DFT results

[rev-vdW-DF2] one Pb atom on a free-standing trigonal-prismatic (1H) TaS2 monolayer lacking one S atom in the upper face and the S atom directly beneath it, at the relaxed adatom position: shortest Pb-S distance = 2.96 Å